First-principles data

DFT-r2SCAN run on Ga₂Ag₂TeSe₃ (Fmm2) (remark: doubtful: the gap is so narrow that the bands may be crossed or inverted) finished: calculated electronic band gap = 0.12 eV